DFT results

With r2SCAN, we obtain for Ag3AsBr6 (C2/m) a calculated density of 5.37 g cm⁻³, an energy relative to competing phases of 40 meV/atom and an atomization energy per atom of 2.38 eV per atom. Calculations on cubic double perovskite Ba2DyMoO6 with r2SCAN (remark: 4f levels left out) yield a calculated VBM–CBM gap of 0.00 eV. Calculations on trigonal NaTi2CO2 (P-3m1) with r²SCAN+rVV10, for the best-conducting or the mean polarisation yield a photon energy at which the interband ε_2 reaches 1 for the best-conducting or the mean polarization of 1.55 eV and a lowest plasmon energy for the most conductive or the average polarisation of 1.48 eV. With PBE, we obtain for In2TiO5 (Imm2) a net magnetic moment μ of 0.00 μB per atom. With HSE06, we obtain for rhombohedral LiZn2ScO4 (R-3m) a volume of 11.1 Å³/atom. Calculations on orthorhombic Cs2AuBi (Cmcm) with r²SCAN+rVV10 yield a formation energy per atom of -0.54 eV per atom. Calculations on cubic PdSb3As3P (Pm-3m) with LDA yield a volume of 20.8 Å³/atom. With HSE06, we obtain for Y6PtI10 (P-1) a calculated E_g^dir of 1.22 eV.